Calculated properties

tetragonal CuRbCs₄O₂Se in P4/mmm, tetragonal by r2SCAN → mean electron mass 0.53 m_e
triclinic MnNaPO₅ in P-1, triclinic by r2SCAN (remark: doubtful) → mean electron mass 2.30 m_e
monoclinic C₁₀H₆Ga₂F₄N₄ in C2/m, monoclinic, +3% uniaxial strain along [001], other dimensions held by rVV10 → mean electron mass 2.46 m_e
HgCd3S3Te in R3m by mTASK → mean electron mass 0.14 m_e
LaYO2Te in I4mm, -0.8% biaxial strain in the (001) plane by r2SCAN → mean electron mass 4.15 m_e
beta-tungsten(VI) oxide in Pbcn, orthorhombic, at 12 GPa by PBEsol (remark: doubtful: the result may have an error that comes from the set-up or the analysis) → mean electron mass 0.40 m_e; vs measured: WO3 (P21/c) at ambient pressure: electron mass = 0.9 m_e (298 K, approximate value)
trigonal PtZr₂S₆ in P-3m1, trigonal by rev-vdW-DF2 → mean electron mass 0.57 m_e
tetragonal ZnLiRbTe₂ in I-4m2, tetragonal by r2SCAN → mean electron mass 0.20 m_e
AlB3N4 in Amm2 by TASK → mean electron mass 0.62 m_e
monoclinic C₇H₄Br₂O in P2₁/m, monoclinic, +1.5% biaxial strain in the (010) plane by LDA → mean electron mass 4.50 m_e
tetragonal GaCd₂AuS₄ in I-42m, tetragonal by PBEsol (remark: doubtful: the gap is so narrow that the bands may be inverted) → mean electron mass 0.06 m_e
monoclinic C₄H₈N₂O₄ in C2/m, monoclinic, +2.4% shear strain between [100] and [010] by HSE06+D3 (remark: doubtful) → mean electron mass 1.71 m_e
rhombohedral BiInCs₂I₆ in R3, rhombohedral, +2.25% shear strain between [1-100] and [0001] by r2SCAN (remark: doubtful: the cells may differ in a second way, such as a distortion that only some of them made, so their differences needn't come from the stated change) → mean electron mass 0.11 m_e
ilmenite-type magnesium metagermanate in R-3, rhombohedral, -0.5% uniaxial strain along [1-100] by PBEsol → mean electron mass 0.33 m_e
triclinic C₁₀H₅Cl₂NO₂ in P-1, triclinic, at 2 GPa by r2SCAN+D3(BJ) (remark: doubtful) → mean electron mass 4.47 m_e
monoclinic YLaNa₂Se₄ in P2/m, monoclinic by PBEsol (remark: doubtful) → mean electron mass 0.52 m_e
In2TaNbO8 in P2 by PBEsol → mean electron mass 1.16 m_e
monoclinic Zn₂MgCl₆ in C2/m, monoclinic, -0.75% biaxial strain in the (001) plane by vdW-DF-cx → mean electron mass 0.45 m_e
orthorhombic MgSiN2 in Pna21, +1.6% uniaxial strain along [001], other dimensions held by TASK → mean electron mass 0.37 m_e
In2Ga3P4Sb in Cm, on the lattice of In2Al3P4Sb by r2SCAN → mean electron mass 0.08 m_e
wurtzite-derived Zn₂PN₃, +2.4% uniaxial strain along [100] by GLLB-SC → mean electron mass 0.33 m_e
tetragonal calcium titanate in I4/mcm, tetragonal, +1.5% uniaxial strain along [110], other dimensions held by r2SCAN (remark: doubtful) → mean electron mass 0.83 m_e
monoclinic ZrHfMg₂N₄ in P2/m, monoclinic, +2% biaxial strain in the (001) plane, other dimensions held by rev-vdW-DF2 (remark: doubtful) → mean electron mass 0.40 m_e
rhombohedral ZnH₁₂TeO₉ in R3, rhombohedral by PBEsol+D3 → mean electron mass 1.86 m_e
rhombohedral AgScSe₂ in R-3m, rhombohedral by r2SCAN → mean electron mass 1.07 m_e
CS2 in Pa-3 by r2SCAN+D3(BJ) → mean electron mass 2.11 m_e
K2Hf2O5 in C2/m by SCAN+rVV10 → mean electron mass 0.50 m_e
rhombohedral Rh₃Li₂NaO₆ in R-3, rhombohedral by PBEsol → mean electron mass 0.78 m_e
MgV2O5 in Cmcm, at 3 GPa by PBEsol (remark: doubtful) → mean electron mass 2.20 m_e
monoclinic arsenic(III) sulfide (As₂S₃) in P2₁/m, monoclinic, on the lattice of Sb2S3 by PBEsol+D3(BJ) (remark: doubtful) → mean electron mass 0.17 m_e
orthorhombic TiSi₂O₆ in C222, orthorhombic by SCAN (remark: doubtful) → mean electron mass 3.59 m_e
hexagonal AgLuO₂ in P6₃/mmc, hexagonal by r2SCAN-L → mean electron mass 0.52 m_e